Computed values

compound	case	functional	remark	result
non-crystalline InGaZnO<sub>4</sub>	In atom (with a share of the trapped electrons; neighbours O at 2.11, 2.12, 2.26 and 2.41 Å; nearest metal Ga at 2.64 Å; 4.52 Å from the defect) at interstitial H (charge -1; as a hydroxyl; nearest metals Ga at 2.4 Å, Zn at 2.6 Å, In at 2.8 Å, Ga at 3.1 Å and Zn at 3.3 Å)	HSE06 ΔSCF on r2SCAN geometries	not checked against measurements; a learned potential made the glass; metals trap two of the electrons, and in HSE06 such forms are almost never as stable as charge +1; includes a lasting rearrangement of the glass; without the cell's charged background, about 0.2 eV higher per unit of positive charge	In 3d core-level binding energy shift relative to the In average in the defect-free film -0.35 eV
amorphous oxide with a metal composition of In:Ga:Zn = 3:2:1	In atom (with a share of the trapped electrons; neighbours O at 2.10, 2.27, 2.30, 2.39 and 2.47 Å; nearest metal In at 2.89 Å; 2.82 Å from the defect) at interstitial H (charge -1; as a hydroxyl; nearest metals Ga at 2.3 Å, Zn at 2.5 Å, Ga at 2.6 Å, In at 2.8 Å and In at 2.8 Å)	r2SCAN ΔSCF	not checked against measurements; a learned potential made the glass; metals trap two of the electrons, and in HSE06 such forms are almost never as stable as charge +1; includes a lasting rearrangement of the glass; without the cell's charged background, about 0.2 eV higher per unit of positive charge	In 3d core-level binding energy shift relative to the In average in the defect-free film -0.15 eV
amorphous oxide with a metal composition of In:Ga:Zn = 1:1:2	In atom (neighbours O at 2.14, 2.16, 2.17, 2.23, 2.28 and 2.31 Å; nearest metal Zn at 2.79 Å; 3.24 Å from the defect) at interstitial H (charge +1; as a hydroxyl; nearest metals Zn at 2.3 Å, Ga at 2.4 Å, Ga at 2.7 Å, Zn at 2.9 Å and Zn at 3.1 Å)	HSE06 ΔSCF on r2SCAN geometries	not checked against measurements; a learned potential made the glass; includes a lasting rearrangement of the glass; without the cell's charged background, about 0.2 eV higher per unit of positive charge	In 3d core-level binding energy shift relative to the In average in the defect-free film 0.00 eV
amorphous oxide with a metal composition of In:Ga:Zn = 1:3:2	In atom (neighbours O at 2.08, 2.11, 2.11, 2.15 and 2.20 Å; nearest metal In at 3.21 Å), undefected host, quenched structure no. 7	r2SCAN ΔSCF	not checked against measurements; a learned potential made the glass	In 3d core-level binding energy shift relative to the In average in the defect-free film -0.44 eV
amorphous In-Ga-Zn oxide (In:Ga:Zn = 10:1:1)	In atom (neighbours O at 2.13, 2.16, 2.23, 2.23 and 2.51 Å; H at 1.85 Å; nearest metal In at 3.27 Å; 1.85 Å from the defect) at an O vacancy holding one H (charge -1; as H on metal; the missing O was bonded to 3 In; nearest metals In at 2.1 Å, In at 2.1 Å, In at 3.1 Å, In at 3.6 Å and Ga at 3.7 Å)	LAK ΔSCF on r2SCAN geometries	not checked against measurements; a learned potential made the glass; it may ionize in a larger cell; metals trap two of the electrons, and in HSE06 such forms are almost never as stable as charge +1; includes a lasting rearrangement of the glass; without the cell's charged background, about 0.2 eV higher per unit of positive charge	In 3d core-level binding energy shift relative to the In average in the defect-free film -0.02 eV
amorphous oxide with a metal composition of In:Ga:Zn = 4:1:1	In atom (with a share of the trapped electrons; neighbours O at 2.12, 2.16, 2.21 and 2.24 Å; nearest metal Ga at 2.77 Å; 2.04 Å from the defect) at an O vacancy (charge 0; the missing O was bonded to 2 In, 1 Ga and 1 Zn; nearest metals Ga at 1.3 Å, In at 2.0 Å, In at 2.4 Å, Zn at 2.5 Å and In at 3.5 Å)	LAK ΔSCF on r2SCAN geometries	not checked against measurements; a learned potential made the glass	In 3d core-level binding energy shift relative to the In average in the defect-free film -0.38 eV
amorphous In-Ga-Zn oxide (In:Ga:Zn = 2:1:2)	In atom (with a share of the trapped electrons; neighbours O at 2.09, 2.15, 2.26 and 2.35 Å; nearest metal In at 2.81 Å; 2.55 Å from the defect) at interstitial H (charge -1; as a hydroxyl; nearest metals Zn at 2.3 Å, Zn at 2.4 Å, In at 2.5 Å, In at 2.7 Å and In at 3.3 Å)	LAK ΔSCF on r2SCAN geometries	not checked against measurements; a learned potential made the glass; metals trap two of the electrons, and in HSE06 such forms are almost never as stable as charge +1; includes a lasting rearrangement of the glass; without the cell's charged background, about 0.2 eV higher per unit of positive charge	In 3d core-level binding energy shift relative to the In average in the defect-free film -0.47 eV
non-crystalline In<sub>2</sub>O<sub>3</sub>	In atom (with a share of the trapped electrons; neighbours O at 2.07, 2.11 and 2.16 Å; nearest metal In at 2.80 Å; 1.76 Å from the defect) at an O vacancy (charge 0; the missing O was bonded to 4 In; nearest metals In at 1.8 Å, In at 2.0 Å, In at 2.6 Å, In at 3.0 Å and In at 3.7 Å)	r2SCAN ΔSCF	not checked against measurements; a learned potential made the glass; it may ionize in a larger cell	In 3d core-level binding energy shift relative to the In average in the defect-free film -0.28 eV
InP	Ga substituting for P, charge -2, atom: In with 1 Ga at 2.50 Å and 3 P at 2.60 Å, 2.5 Å from the defect	HSE06 ΔSCF on r2SCAN geometries	such values missed their lab check, which had only other elements; one k-point can split like atoms by about 0.3 eV	E<sub>B</sub>(In 3d) − E<sub>B</sub>(In 3d, perfect crystal) -1.20 eV
amorphous oxide with a metal composition of In:Ga:Zn = 4:2:3	In atom (neighbours O at 2.07, 2.12, 2.18 and 2.19 Å; H at 1.78 Å; nearest metal Zn at 3.20 Å; 1.78 Å from the defect) at interstitial H (charge -1; as H on metal; nearest metals In at 1.8 Å, Zn at 1.8 Å, Ga at 2.8 Å, In at 2.9 Å and Zn at 3.0 Å)	r2SCAN ΔSCF	not checked against measurements; a learned potential made the glass; usually not the lowest form at this charge; without the cell's charged background, about 0.2 eV higher per unit of positive charge	In 3d core-level binding energy shift relative to the In average in the defect-free film -0.05 eV
amorphous HfO<sub>2</sub> film on amorphous In<sub>2</sub>O<sub>3</sub>	In atom (bonded to 5 O at 2.07 to 2.18 Å; 1.4 Å into the amorphous In2O3 from the interface) in a stack	r2SCAN ΔSCF on HSE06 geometries	atoms' shifts narrowly missed their lab check; one small model of the interface	In 3d binding energy shift relative to the average inside the amorphous In<sub>2</sub>O<sub>3</sub> -0.11 eV
amorphous oxide with a metal composition of In:Ga:Zn = 2:1:1	In atom (with a share of the trapped electrons; neighbours O at 2.12, 2.25, 2.26 and 2.30 Å; nearest metal Zn at 2.90 Å; 2.6 Å from the defect) at interstitial H (charge -1; as a hydroxyl; nearest metals In at 2.6 Å, Zn at 2.6 Å, In at 2.6 Å, In at 2.6 Å and Zn at 2.7 Å)	HSE06 ΔSCF on r2SCAN geometries	not checked against measurements; a learned potential made the glass; it may ionize in a larger cell; metals trap two of the electrons, and in HSE06 such forms are almost never as stable as charge +1; without the cell's charged background, about 0.2 eV higher per unit of positive charge	In 3d core-level binding energy shift relative to the In average in the defect-free film -0.94 eV
amorphous indium-zinc oxide (1:3 In:Zn)	In atom (with a share of the trapped electrons; neighbours O at 2.05, 2.12, 2.14 and 2.41 Å; nearest metal Zn at 2.90 Å; 1.98 Å from the defect) at an O vacancy (charge 0; the missing O was bonded to 1 In and 3 Zn; nearest metals Zn at 1.7 Å, Zn at 1.8 Å, In at 2.0 Å, Zn at 2.4 Å and In at 3.3 Å)	LAK ΔSCF on r2SCAN geometries	not checked against measurements; a learned potential made the glass	In 3d core-level binding energy shift relative to the In average in the defect-free film -0.08 eV
amorphous oxide with a metal composition of In:Ga:Zn = 2:2:1	In atom (neighbours O at 2.11, 2.12, 2.17, 2.34 and 2.39 Å; H at 1.89 Å; nearest metal Zn at 2.94 Å; 1.89 Å from the defect) at interstitial H (charge -1; as H on metal; nearest metals In at 1.9 Å, In at 2.0 Å, In at 2.2 Å, Zn at 2.9 Å and Ga at 3.2 Å)	HSE06 ΔSCF on r2SCAN geometries	not checked against measurements; a learned potential made the glass; usually not the lowest form at this charge; without the cell's charged background, about 0.2 eV higher per unit of positive charge	In 3d core-level binding energy shift relative to the In average in the defect-free film -0.14 eV
amorphous Al<sub>2</sub>O<sub>3</sub> film on amorphous In<sub>3</sub>GaZn<sub>2</sub>O<sub>8</sub>	In atom (bonded to 6 O at 2.11 to 2.31 Å; 1.1 Å into the amorphous In3GaZn2O8 from the interface) in a stack	HSE06 ΔSCF	atoms' shifts narrowly missed their lab check; one small model of the interface	In 3d binding energy shift relative to the average inside the amorphous In<sub>3</sub>GaZn<sub>2</sub>O<sub>8</sub> 0.26 eV
amorphous In-Ga-Zn oxide (In:Ga:Zn = 5:1:3)	In atom (neighbours O at 2.04, 2.05, 2.05, 2.24 and 2.51 Å; nearest metal Ga at 3.22 Å; 2.28 Å from the defect) at an O vacancy (charge +2; the missing O was bonded to 3 In and 1 Zn; nearest metals In at 2.3 Å, In at 2.7 Å, Zn at 2.7 Å, In at 2.8 Å and In at 3.4 Å)	LAK ΔSCF on r2SCAN geometries	not checked against measurements; a learned potential made the glass; includes a lasting rearrangement of the glass; without the cell's charged background, about 0.2 eV higher per unit of positive charge	In 3d core-level binding energy shift relative to the In average in the defect-free film 0.14 eV
amorphous indium-zinc oxide (1:2 In:Zn)	In atom (neighbours O at 2.07, 2.14, 2.16, 2.17 and 2.22 Å; nearest metal Zn at 2.86 Å; 2.66 Å from the defect) at interstitial H (charge +1; as a hydroxyl; nearest metals Zn at 2.4 Å, Zn at 2.6 Å, Zn at 2.6 Å, In at 2.7 Å and In at 2.8 Å)	LAK ΔSCF on r2SCAN geometries	not checked against measurements; a learned potential made the glass; without the cell's charged background, about 0.2 eV higher per unit of positive charge	In 3d core-level binding energy shift relative to the In average in the defect-free film 0.47 eV
amorphous indium-gallium oxide (1:2 In:Ga)	In atom (with a share of the trapped electrons; neighbours O at 2.32, 2.33, 2.38, 2.43 and 2.61 Å; nearest metal In at 3.11 Å; 3.54 Å from the defect) at interstitial H (charge -1; as a hydroxyl; nearest metals Ga at 2.5 Å, In at 2.6 Å, Ga at 2.7 Å, In at 2.7 Å and In at 3.5 Å)	HSE06 ΔSCF on r2SCAN geometries	not checked against measurements; a learned potential made the glass; metals trap two of the electrons, and in HSE06 such forms are almost never as stable as charge +1; includes a lasting rearrangement of the glass; without the cell's charged background, about 0.2 eV higher per unit of positive charge	In 3d core-level binding energy shift relative to the In average in the defect-free film -0.35 eV
amorphous indium-zinc oxide (2:1 In:Zn)	metal atom (of those within 4 Å) whose 1s level changes most at an O vacancy (charge +2)	LAK ΔSCF on r2SCAN geometries	not checked against measurements; a learned potential made the glass; without the cell's charged background, about 0.2 eV higher per unit of positive charge; some sites include a lasting rearrangement of the glass	average In 3d binding energy shift for 5 sites occupied by In, with respect to the In average in the defect-free film 0.33 eV; lower end of the range of In 3d binding-energy shifts ΔE<sub>b</sub> at 5 In sites (zero at the In mean of the film without defects) 0.15 eV; ΔBE(In 3d) relative to the In mean in the defect-free film (max of 5 In sites) 0.42 eV
amorphous indium-zinc oxide (5:1 In:Zn)	In atom (neighbours O at 2.06, 2.12, 2.12, 2.26, 2.36 and 2.58 Å; nearest metal Zn at 2.92 Å), undefected host, quenched structure no. 1	HSE06 ΔSCF on r2SCAN geometries	not checked against measurements; a learned potential made the glass	In 3d core-level binding energy shift relative to the In average in the defect-free film 0.32 eV
amorphous oxide with a metal composition of In:Ga:Zn = 1:1:4	In atom (neighbours O at 2.15, 2.18, 2.19, 2.26 and 2.43 Å; H at 1.77 Å; nearest metal Zn at 3.10 Å; 1.77 Å from the defect) at interstitial H (charge -1; as H on metal; nearest metals In at 1.8 Å, Ga at 2.4 Å, Zn at 2.6 Å, Zn at 2.7 Å and Ga at 3.3 Å)	HSE06 ΔSCF on r2SCAN geometries	not checked against measurements; a learned potential made the glass; usually not the lowest form at this charge; without the cell's charged background, about 0.2 eV higher per unit of positive charge	In 3d core-level binding energy shift relative to the In average in the defect-free film -0.28 eV
amorphous oxide with a metal composition of In:Ga:Zn = 1:2:1	In atom (neighbours O at 2.14, 2.27, 2.28, 2.33 and 2.33 Å; H at 1.79 and 2.40 Å; nearest metal Ga at 3.05 Å; 1.79 Å from the defect) at an O vacancy holding two H (charge 0; as two H on metals; the missing O was bonded to 1 In, 2 Ga and 1 Zn; nearest metals Zn at 1.9 Å, Ga at 2.0 Å, In at 2.2 Å, Ga at 3.0 Å and Ga at 3.2 Å)	r2SCAN ΔSCF	not checked against measurements; a learned potential made the glass; includes a lasting rearrangement of the glass	In 3d core-level binding energy shift relative to the In average in the defect-free film -0.15 eV
Al2O3 on In-terminated InP(001)	In atom (bonded to 2 O at 2.07 to 2.10 Å and 2 P at 2.52 to 2.54 Å; 0.7 Å into the InP from the interface) in a stack	HSE06 ΔSCF	atoms' shifts narrowly missed their lab check; one small model of the interface	In 3d chemical shift from the average binding energy in the bulk-like region of the InP 0.11 eV
amorphous oxide with a metal composition of In:Ga:Zn = 2:1:3	In atom (neighbours O at 2.10, 2.12, 2.14, 2.15 and 2.20 Å; nearest metal Zn at 3.04 Å), undefected host, quenched structure no. 2	LAK ΔSCF on r2SCAN geometries	not checked against measurements; a learned potential made the glass	In 3d core-level binding energy shift relative to the In average in the defect-free film 0.31 eV